At the r2SCAN+rVV10 level, an O atom (bonded to P, and to Zr of the surface) of intact adsorbed BuPO3H2 on hydroxylated m-ZrO2(-111) at a bridging OH coverage of 4.5 nm⁻² (adsorbed at an areal density of 0.75/nm²) (remark: at best metastable, as a reacted form is lower) shows a bond length O-P of 1.50 Å, a bond length O-Zr (to the surface) of 2.18 Å and a height above the adsorbate-free surface's top heavy atom of 0.7 Å.